First-principles data

low-density amorphous structure of InGaZnO4 at 5.53 grams per cubic centimetre, In atom (bonded to 6 O; 3.89 Å from the defect) at an O vacancy with one H 2.7 Å away (charge -1; as H on metal; the missing O was bonded to 2 In and 1 Zn; the metals nearest to the vacant site are Zn at 1.7 Å, In at 1.7 Å, In at 2.3 Å, Zn at 3.2 Å and In at 3.3 Å) / HSE06 on r²SCAN geometries (remark: such values missed their lab check, which had only other elements; a learned potential made the glass; metals trap two of the electrons, and in HSE06 such forms are almost never as stable as charge +1; the sign means little, as η is near 1) / ¹¹⁵In quadrupole coupling C_Q (eQV_zz/h) 336 MHz
amorphous In-Ga-Zn-O (In:Ga:Zn = 5:1:3), In atom (bonded to 6 O; 3.27 Å from the defect) at interstitial H (charge -1; as H on metal; nearest metals Zn at 1.7 Å, In at 1.9 Å, In at 2.7 Å, In at 3.3 Å and Ga at 3.3 Å) / LAK on r²SCAN geometries (remark: such values missed their lab check, which had only other elements; a learned potential made the glass; usually not the lowest form at this charge) / ¹¹⁵In quadrupole coupling C_Q (eQV_zz/h) -226 MHz
amorphous In-Ga-Zn-O (In:Ga:Zn = 2:1:2), In atom (bonded to 5 O; 3.91 Å from the defect) at an O vacancy holding two H (charge +2; as one H on metal and a hydroxyl; the missing O was bonded to 2 In and 1 Zn; nearest metals In at 1.8 Å, Zn at 2.5 Å, Zn at 2.7 Å, In at 2.8 Å and Zn at 3.2 Å) / r2SCAN (remark: such values missed their lab check, which had only other elements; a learned potential made the glass; the structure isn't a minimum in HSE06; includes a lasting rearrangement of the glass) / ¹¹⁵In quadrupole coupling C_Q (eQV_zz/h) 352 MHz / electric field gradient asymmetry parameter 0.45
amorphous In-Ga oxide (In:Ga = 3:1), In atom (bonded to 6 O at 2.09 to 2.25 Å) (the higher in coupling of 2 such), defect-free, quenched sample 6 / HSE06 on r²SCAN geometries (remark: such values missed their lab check, which had only other elements; a learned potential made the glass) / ¹¹⁵In quadrupole coupling C_Q (eQV_zz/h) 154 MHz
amorphous In-Zn-O with In:Zn = 1:3, In atom (bonded to 6 O; 2.73 Å from the defect) at an O vacancy holding two H (charge +2; as one H on metal and a hydroxyl; the missing O was bonded to 1 In and 3 Zn; nearest metals In at 1.9 Å, Zn at 2.2 Å, Zn at 2.2 Å, Zn at 2.3 Å and In at 3.3 Å) / LAK on r²SCAN geometries (remark: such values missed their lab check, which had only other elements; a learned potential made the glass) / ¹¹⁵In quadrupole coupling C_Q (eQV_zz/h) -182 MHz
amorphous In-Zn-O with In:Zn = 2:1, In atom (bonded to 5 O; to 6 O without the defect; 2.45 Å from the defect) at an O vacancy (charge 0; the missing O was bonded to 3 In and 1 Zn; nearest metals In at 2.0 Å, In at 2.1 Å, In at 2.5 Å, Zn at 2.8 Å and In at 3.0 Å) / HSE06 on r²SCAN geometries (remark: such values missed their lab check, which had only other elements; a learned potential made the glass; it may ionize in a larger cell) / ¹¹⁵In quadrupole coupling C_Q (eQV_zz/h) 175 MHz
amorphous In-Ga-Zn-O (In:Ga:Zn = 2:3:1), In atom (with a share of the trapped electrons; neighbours O at 2.09, 2.24, 2.32, 2.36 and 2.43 Å; nearest metal Ga at 2.66 Å; 1.85 Å from the defect) at an O vacancy (charge 0; the missing O was bonded to 2 In and 2 Ga; nearest metals Ga at 1.6 Å, In at 1.8 Å, In at 2.5 Å, Ga at 2.8 Å and Zn at 2.9 Å) / HSE06 on r²SCAN geometries (remark: such values missed their lab check, which had only other elements; a learned potential made the glass) / ¹¹⁵In quadrupole coupling C_Q (eQV_zz/h) -335 MHz / electric field gradient asymmetry parameter 0.50
amorphous In-Ga-Zn-O (In:Ga:Zn = 1:3:6), In atom (neighbours O at 2.11, 2.16, 2.17, 2.17 and 2.30 Å; H at 1.82 Å; nearest metal Zn at 3.16 Å; 1.82 Å from the defect) at interstitial H (charge -1; as H on metal; nearest metals In at 1.8 Å, Zn at 1.9 Å, Zn at 2.5 Å, Zn at 3.0 Å and Zn at 3.0 Å) / r2SCAN (remark: such values missed their lab check, which had only other elements; a learned potential made the glass; usually not the lowest form at this charge) / ¹¹⁵In quadrupole coupling C_Q (eQV_zz/h) -218 MHz / electric field gradient asymmetry parameter 0.55
amorphous In-Ga-Zn-O (In:Ga:Zn = 1:2:1), In atom (bonded to 5 O at 2.08 to 2.19 Å), defect-free, quenched sample 5 / r2SCAN (remark: such values missed their lab check, which had only other elements; a learned potential made the glass) / ¹¹⁵In quadrupole coupling C_Q (eQV_zz/h) 274 MHz / electric field gradient asymmetry parameter 0.84
amorphous In-Ga-Zn-O (In:Ga:Zn = 3:2:1), In atom (bonded to 5 O at 2.06 to 2.47 Å), defect-free, quenched sample 8 / r2SCAN (remark: such values missed their lab check, which had only other elements; a learned potential made the glass) / ¹¹⁵In quadrupole coupling C_Q (eQV_zz/h) -126 MHz / electric field gradient asymmetry parameter 0.20
amorphous In-Ga-O with In:Ga = 2:1, In atom (bonded to 5 O; 3.80 Å from the defect) at interstitial H (charge -1; as H on metal; nearest metals In at 1.8 Å, In at 1.8 Å, Ga at 3.0 Å, Ga at 3.1 Å and In at 3.3 Å) / LAK on r²SCAN geometries (remark: such values missed their lab check, which had only other elements; a learned potential made the glass; usually not the lowest form at this charge; the sign means little, as η is near 1) / ¹¹⁵In quadrupole coupling C_Q (eQV_zz/h) -282 MHz
amorphous In-Ga-Zn-O (In:Ga:Zn = 1:1:4), In atom (bonded to 4 O and 1 H; to 5 O without the defect; 1.89 Å from the defect) at an O vacancy holding two H (charge 0; as two H on metals; the missing O was bonded to 2 In and 2 Zn; nearest metals In at 2.0 Å, Zn at 2.1 Å, Zn at 2.2 Å, In at 2.9 Å and Ga at 3.1 Å) / r2SCAN (remark: such values missed their lab check, which had only other elements; a learned potential made the glass) / ¹¹⁵In quadrupole coupling C_Q (eQV_zz/h) 175 MHz / electric field gradient asymmetry parameter 0.57
amorphous In-Ga-Zn-O (In:Ga:Zn = 2:1:3), In atom (bonded to 6 O; 2.53 Å from the defect) at interstitial H (charge +1; as a hydroxyl; nearest metals Zn at 2.4 Å, Zn at 2.4 Å, In at 2.5 Å, In at 2.6 Å and In at 2.7 Å) / r2SCAN (remark: such values missed their lab check, which had only other elements; a learned potential made the glass; the sign means little, as η is near 1) / ¹¹⁵In quadrupole coupling C_Q (eQV_zz/h) -160 MHz / electric field gradient asymmetry parameter 0.97
amorphous In-Ga-O with In:Ga = 1:1, In atom (with a share of the trapped electrons; neighbours O at 2.18, 2.19, 2.22, 2.31 and 2.49 Å; nearest metal Ga at 2.79 Å; 4.82 Å from the defect) at an O vacancy holding one H (charge -1; as H on metal; the missing O was bonded to 1 In and 2 Ga; nearest metals Ga at 1.7 Å, In at 2.0 Å, Ga at 3.0 Å, Ga at 3.5 Å and Ga at 3.5 Å) / HSE06 on r²SCAN geometries (remark: such values missed their lab check, which had only other elements; a learned potential made the glass; it may ionize in a larger cell; metals trap two of the electrons, and in HSE06 such forms are almost never as stable as charge +1; includes a lasting rearrangement of the glass) / ¹¹⁵In quadrupole coupling C_Q (eQV_zz/h) -211 MHz / electric field gradient asymmetry parameter 0.56
amorphous In-Ga-Zn oxide (In:Ga:Zn = 10:1:1), In atom (bonded to 5 O; 2.76 Å from the defect) at an O vacancy (charge +2; the missing O was bonded to 4 In; nearest metals In at 2.2 Å, In at 2.4 Å, In at 2.7 Å, In at 2.8 Å and In at 3.5 Å) / r2SCAN (remark: such values missed their lab check, which had only other elements; a learned potential made the glass) / ¹¹⁵In quadrupole coupling C_Q (eQV_zz/h) 324 MHz / electric field gradient asymmetry parameter 0.35
amorphous In2O3, In atom (bonded to 6 O; 2.92 Å from the defect) at an O vacancy holding two H (charge 0; as two H on metals; the missing O was bonded to 4 In; nearest metals In at 2.0 Å, In at 2.2 Å, In at 2.3 Å, In at 2.4 Å and In at 3.3 Å) / HSE06 on r²SCAN geometries (remark: such values missed their lab check, which had only other elements; a learned potential made the glass) / ¹¹⁵In quadrupole coupling C_Q (eQV_zz/h) 210 MHz